{"formula": "Cd2SSe", "sg": "Amm2", "xc": "HSE03", "calculated smallest direct gap [eV]": 1.387}
{"formula": "SiGe", "sg": "P21/m", "case": "+2% biaxial strain in the (001) plane", "xc": "GFN1-xTB (tight binding)", "calculated smallest direct gap [eV]": 0.245}
{"formula": "trigonal Ga4Se3S", "sg": "P3m1, No. 156", "case": "biaxially strained by -2% in the (0001) plane", "xc": "HSE06@PBE", "calculated smallest direct gap [eV]": 2.156}
{"formula": "tetragonal SnZrTi2O8", "sg": "I-4, No. 82", "xc": "DFT (PBE)", "calculated smallest direct gap [eV]": 2.424}
{"formula": "orthorhombic perovskite NbKO3", "case": "input structure: Amm2 (No. 38)", "xc": "DFT (PBEsol)", "calculated smallest direct gap [eV]": 2.781}
{"formula": "cubic ZrSrO3", "xc": "HSE06 hybrid DFT", "calculated smallest direct gap [eV]": 5.237}
{"formula": "SrH4O3", "sg": "Pmc21", "case": "-1.6% biaxial strain in the (100) plane", "xc": "HSE06@PBE", "calculated smallest direct gap [eV]": 6.286}
{"formula": "trigonal Bi2TeSe", "sg": "P3m1, No. 156", "case": "biaxially strained by +1% in the (0001) plane", "xc": "HSE06@PBE", "remark": "doubtful: the step to a band edge, which was taken from another method's bands, may not hold here", "calculated smallest direct gap [eV]": 0.402}
{"formula": "BiSb3S3Te3", "case": "isolated sheet, ε_biax = +3% in plane", "xc": "HSE06 hybrid DFT", "calculated smallest direct gap [eV]": 1.335}
{"formula": "trigonal Ga4TeSeS2", "sg": "P3m1, No. 156", "case": "-1% [1-100] uniaxial strain", "xc": "optB88-vdW", "remark": "doubtful: the gap is so narrow that the bands may be crossed or inverted", "calculated smallest direct gap [eV]": 0.017}
{"formula": "W2S3Se", "case": "isolated sheet", "xc": "DFT (PBE)", "calculated smallest direct gap [eV]": 1.734}
{"formula": "hexagonal GeSb4Te7", "sg": "P-3m1", "case": "+1% uniaxial strain along [0001]", "xc": "rev-vdW-DF2", "calculated smallest direct gap [eV]": 0.157}